HSE06@PBE predicts that a (110)-oriented surface of sodium sulfide (NaS₂) in I4̄2d (thickness t = 6.9 Å) has a calculated minimum direct band gap of 3.122 eV.
LDA gives the neutral Teᵢ defect in Hf₂S₂SeTe in P3m1 (relative to the pure elements, supercell of 24 atoms) (remark: doubtful: it includes the strain energy of another functional's geometry) a formation enthalpy of 2.0 eV.
HSE06 gives the Al₃P₂As(112̄0) surface in P3m1 (thickness t = 3.9 Å) an electron affinity (EA) of 3.5 eV.
r²SCAN+D3(BJ) predicts that Sb4SSe3Te2 in Cm has a volume of 28 A^3/atom.
r²SCAN+rVV10 predicts that a neutral O vacancy (site 4 of 8) in Ti3GeO8 in Pm (24-atom cell, from the pure elements) (remark: doubtful: it includes the strain energy of another functional's geometry) has a formation enthalpy of 4.3 eV.
r2SCAN gives the N_{O} defect (site 3 of 6) in ordered Hf₀.₇₅Zr₀.₂₅O₂ in Pmm2 (12.5% N doping) a calculated energy separation between the highest filled and lowest empty states of 0.000 eV.
PBE gives a sheet of BAs an ionization energy of 5.0 eV.
PBE gives the rock-salt NbC(001) surface (thickness t = 9.0 Å) an average distance from each atom to its closest neighbor of 2.140 angstrom, a slab thickness between the outermost nuclei of 6.780 angstrom and a minimum nearest-neighbour distance of 2.047 angstrom.